Simulation summary

Pb$_2$Si$_3$ (space group C2/m) was studied in PET-OMat-S (machine-learned potential), where its lowest ω$_{opt}$(Γ) (< 0 if imaginary) equals 33.63 1/cm.
SrCoS$_2$O$_8$ (space group C2/m) (with the lattice vectors of BaCoS$_2$O$_8$) was studied in DFT-PBEsol, where its lowest ω$_{opt}$(Γ) (< 0 if imaginary) equals -42.39 1/cm.
Within DFT-PBEsol, δ-AuSn (space group P6$_3$/mmc) (ε_[1-100] = +3%, uniaxial) is found to have a lowest ω$_{opt}$(Γ) (< 0 if imaginary) of 50.89 1/cm.
Within MACE-MPA-0 (machine-learned potential), In2Al3As5 (space group R-3m) is found to have a lowest ω$_{opt}$(Γ) (< 0 if imaginary) of 48.27 1/cm.